Compound, Symmetry, Method, Remark, Magnetic moment [Bohr magnetons per atom]
EuAuIn2, "Cmcm, #63", r²SCAN, the magnetic order is undecided, 1.77